First-principles data

CdSnO3 (R32) (-1.5% isotropic strain within the (11-20) plane) was studied in MACE-MPA-0+D3(BJ) (machine-learned potential), where its strain energy E_s equals 3.626 meV per atom and its mean in-plane normal stress in the tension-positive convention equals -3.027 GPa. Within PBEsol, Y2Se2HI (Pmm2) (-1.5% isotropic strain within the (010) plane) is found to have a strain energy E_s of 3.557 meV per atom and a mean in-plane normal stress in the tension-positive convention of -1.591 GPa.